1. orthorhombic SnMg2GeN4 [Pmn2_1]: r2SCAN largest principal value of the r2SCAN BTE lattice thermal conductivity tensor at 300 K 58.93 W m-1 K-1
2. tetragonal SnGe2O6 [P4_2/mnm]: HSE06 net spin moment 0.00 μB/atom
3. wurtzite CdSe [P63mc], temperature: 300: r²SCAN+rVV10 lattice thermal conductivity along [001] at 300 K obtained by solving the BTE with r2SCAN force constants 5.58 W m-1 K-1; vs measured: thermal conductivity 6.9 W/(m K) (hexagonal, point group 6mm, single crystal, along c, 293 K)
4. orthorhombic Ga2ZnIr2RuGe2 [Pnn2]: r²SCAN, harmonic lowest Γ-point optical phonon frequency (r2SCAN, negative if imaginary) 23 cm^-1, highest optical phonon frequency at the Gamma point calculated with r2SCAN without LO/TO splitting 319 cm^-1, lowest phonon frequency at cell-doubling wave vectors from r2SCAN (negative values denote imaginary modes) 24 cm^-1, largest imaginary phonon frequency (r2SCAN, given as negative, 0 if none) 0 cm^-1, maximum phonon frequency (r2SCAN) 322 cm^-1, mean phonon wavenumber at the r²SCAN level 167 cm^-1